Calculated properties

According to r²SCAN (VASP), V substituting for Ge at the (111) coherent twin boundary in germanium in Fd-3m, no. 227 (charge state +1) (remark: the charge may not stay on the guest) has a magnetic moment of V (on the site nearest the fault plane) of 2.05 μB and a magnetic moment of V (far from the fault) of 2.02 μB.
At the r²SCAN level, Cu-site V at the energy barrier top for 1/6[11-2] shear on (111) in copper in Fm-3m, no. 225 shows a magnetic moment of V (on the site nearest the fault plane) of 2.07 μB and a magnetic moment of V (far from the fault) of 2.01 μB.
At the r²SCAN level, substitutional V on the Pt site at the (111) intrinsic stacking fault in platinum in Fm-3m, no. 225 shows a magnetic moment of V (far from the fault) of 0.84 μB.
According to r²SCAN, substitutional V on the Ag site at the (111) intrinsic stacking fault in silver in Fm-3m, no. 225 has a magnetic moment of V (on the site nearest the fault plane) of 2.91 μB and a magnetic moment of V (far from the fault) of 2.89 μB.
At the r²SCAN level, V interstitial in a-Ti37Al27C36 (relaxation started from the biggest holes in the network, averaged over sites) (remark: a learned potential made the glass) shows a magnetic moment of V (at the easiest hop's saddle) of 1.40 μB and a distance from V to its nearest atom (at the easiest hop's saddle) of 2.31 Å.